First-principles data

Calculations on the reaction O-H* + AlMe2(OiPr) → O-AlMe2* + iPrOH (first ligand exchange) on (101)-oriented alpha-cristobalite SiO2 with a silanol number of 4.9 OH/nm2 (all single silanols) (in-plane supercell area of 1.63 nm²) with transition-state theory on HSE06-D3(BJ)//r²SCAN+rVV10 (remark: r2SCAN+rVV10 missed its lab check on barriers; the products lie above the transition state) yield a log10 of the rate constant of crossing the barrier in s⁻¹ (from the adsorbed state, 100 °C) of 10.7, a log10 of the rate constant of crossing the barrier in s⁻¹ (from the adsorbed state, 200 °C) of 11.1, a log10 of the rate constant of crossing the barrier in s⁻¹ (from the adsorbed state, 300 °C) of 11.3 and a log10 of the rate constant of crossing the barrier in s⁻¹ (from the adsorbed state, 400 °C) of 11.4.
Calculations on the reaction H* + H* → H2(g) (recombinative desorption) at the two atoms of one dimer (Si-H and Ge-H) on otherwise clean pseudomorphic Si0.75Ge0.25(001)-2×1 on Si (−1.0% in-plane strain) (A = 2.36 nm² per surface cell) with transition-state theory on HSE06-D3(BJ)//r²SCAN+rVV10 (remark: r2SCAN+rVV10 missed its lab check on barriers; a higher saddle may lie on the way; one random arrangement of the alloy; other bonds change too; the surface rearranged as it relaxed) yield a log10 of the rate constant of crossing the barrier in s⁻¹ (400 °C) of -1.0, a log10 of the rate constant of crossing the barrier in s⁻¹ (600 °C) of 2.3, a log10 of the rate constant of crossing the barrier in s⁻¹ (800 °C) of 4.5 and a log10 of the rate constant of crossing the barrier in s⁻¹ (1000 °C) of 5.9.
With transition-state theory on r²SCAN+rVV10, we obtain for the reaction SiH3Cl(g) → SiH2Cl* + H* (dissociative adsorption) at the two atoms of one dimer (bare Ge and bare Ge) on otherwise H-terminated Si(001)-(2×1) (A = 2.36 nm² per surface cell) (remark: this method missed its lab check on barriers) a log10 of the rate constant of crossing the barrier in s⁻¹ (from the adsorbed state, 800 °C) of 10.7 and a log10 of the rate constant of crossing the barrier in s⁻¹ (from the adsorbed state, 1000 °C) of 10.9.
With transition-state theory on r²SCAN+rVV10, we obtain for the reaction CH3* + H* → CH4(g) (recombinative desorption) at two bonded surface atoms (Si-CH3 and Si-H) on otherwise H-passivated Si(110) surface (A = 1.25 nm² per surface cell) (remark: this method missed its lab check on barriers) a log10 of the rate constant of crossing the barrier in s⁻¹ (from the start of the path, 400 °C) of -8.5, a log10 of the rate constant of crossing the barrier in s⁻¹ (from the start of the path, 600 °C) of -3.4, a log10 of the rate constant of crossing the barrier in s⁻¹ (from the start of the path, 800 °C) of -0.3 and a log10 of the rate constant of crossing the barrier in s⁻¹ (from the start of the path, 1000 °C) of 1.9.
Calculations on the reaction O-H* + ZrCl4 → O-ZrCl3* + HCl (first ligand exchange) on amorphous HfO2 with 6.7 OH/nm² (A = 1.19 nm² per surface cell) with transition-state theory on HSE06-D3(BJ)//r²SCAN+rVV10 (remark: r2SCAN+rVV10 missed its lab check on barriers; one patch of a glass that a learned potential made; the saddle may be that of another motion) yield a log10 of the rate constant of crossing the barrier in s⁻¹ (from the adsorbed state, 100 °C) of -2.2, a log10 of the rate constant of crossing the barrier in s⁻¹ (from the adsorbed state, 200 °C) of 1.2, a log10 of the rate constant of crossing the barrier in s⁻¹ (from the adsorbed state, 300 °C) of 3.4 and a log10 of the rate constant of crossing the barrier in s⁻¹ (from the adsorbed state, 400 °C) of 5.0.
Calculations on the etch step *WOF + *F → WOF2(g) (the W is an adatom, and takes F from the terrace) on W(110) with 8.0 F per nm² on its terrace (1.13 nm² cell) with transition-state theory on r²SCAN+rVV10 (remark: not checked against measurements; a higher saddle may lie on the way; other bonds change too; the products lie above the transition state; the saddle may be that of another motion) yield a log10 of the rate constant of crossing the barrier in s⁻¹ (25 °C) of -1.6, a log10 of the rate constant of crossing the barrier in s⁻¹ (250 °C) of 4.5 and a log10 of the rate constant of crossing the barrier in s⁻¹ (600 °C) of 7.8.
With transition-state theory on r²SCAN+rVV10, we obtain for the reaction Br* + H* → HBr (ligand's removal by adsorbed hydrogen; following HBr → Br* + H*) on bare Ir(111) (1.02 nm² cell) (remark: not checked against measurements; the products lie above the transition state) a log10 of the rate constant of crossing the barrier in s⁻¹ (100 °C) of -7.1, a log10 of the rate constant of crossing the barrier in s⁻¹ (200 °C) of -2.7, a log10 of the rate constant of crossing the barrier in s⁻¹ (300 °C) of 0.2 and a log10 of the rate constant of crossing the barrier in s⁻¹ (400 °C) of 2.2.
With transition-state theory on rev-vdW-DF2//r²SCAN+rVV10, we obtain for the etch step *AgF + *F → AgF2(g) (the Ag is an adatom, and takes F from the terrace) on Ag(111) with 3.5 F per nm² on its terrace (1.15 nm² cell) (remark: not checked against measurements; a lower path may exist; the products lie above the transition state) a log10 of the rate constant of crossing the barrier in s⁻¹ (25 °C) of 10.7, a log10 of the rate constant of crossing the barrier in s⁻¹ (250 °C) of 11.5 and a log10 of the rate constant of crossing the barrier in s⁻¹ (600 °C) of 11.9.
With transition-state theory on HSE06-D3(BJ)//r²SCAN+rVV10, we obtain for the reaction Ge2H6(g) → GeH3* + GeH3* (dissociative adsorption) at the two atoms of one dimer (bare Si and bare Si) on otherwise hydrogen-terminated silicon (001)-(2×1) with one phosphorus atom just below the adsorption site (A = 2.36 nm² per surface cell) (remark: r2SCAN+rVV10 missed its lab check on barriers; a lower path may exist) a log10 of the rate constant of crossing the barrier in s⁻¹ (from the adsorbed state, 800 °C) of 9.6 and a log10 of the rate constant of crossing the barrier in s⁻¹ (from the adsorbed state, 1000 °C) of 10.1.
With transition-state theory on r²SCAN+rVV10, we obtain for the reaction O-H* + O-GaMe2* → (O)2GaMe* + CH4 (later ligand exchange; following O-H* + GaMe3 → O-GaMe2* + CH4; the grafted Ga is bonded to one O and one OH of the surface) on hydroxylated α-Al2O3(0001) surface (15.3 bridging OH nm⁻²) (A = 1.37 nm² per surface cell) (remark: this method missed its lab check on barriers) a log10 of the rate constant of crossing the barrier in s⁻¹ (100 °C) of -2.8, a log10 of the rate constant of crossing the barrier in s⁻¹ (200 °C) of 0.7, a log10 of the rate constant of crossing the barrier in s⁻¹ (300 °C) of 2.9 and a log10 of the rate constant of crossing the barrier in s⁻¹ (400 °C) of 4.4.
Calculations on the reaction C3H8(g) → CH(CH3)2* + H* (dissociative adsorption; CH(CH3)2 goes to the Si atom and H to the C atom) at an atom of a step's edge and a top atom bonded to it (bare Si and bare C) on otherwise H-covered 4H-SiC(000-1) with bilayer steps (2.62 nm² cell) with transition-state theory on rev-vdW-DF2//r²SCAN+rVV10 (remark: r2SCAN+rVV10 missed its lab check on barriers) yield a log10 of the rate constant of crossing the barrier in s⁻¹ (from the adsorbed state, 1100 °C) of 7.9.